Computed values

Cd4TeS3 (P-43m); derived from HSE06 and from an estimate of the branch point (r2SCAN); shifted height of the branch point above the valence-band top: 1.485 eV
Ba4P2O (Cmce); derived from HSE06 and from an estimate of the branch point (r2SCAN+rVV10); shifted height of the branch point above the valence-band top: 0.973 eV
wurtzite CdTe; derived from HSE06 and from an estimate of the branch point (r2SCAN+rVV10); shifted height of the branch point above the valence-band top: 1.042 eV
TlInS2 (R-3m); derived from HSE06 and from an estimate of the branch point (r2SCAN); shifted height of the branch point above the valence-band top: 0.492 eV
CaZnOS (P63mc); derived from HSE06 and from an estimate of the branch point (r2SCAN); shifted height of the branch point above the valence-band top: 2.281 eV
CdIn2GeN4 (Pmn21); derived from HSE06 and from an estimate of the branch point (r2SCAN); shifted height of the branch point above the valence-band top: 1.935 eV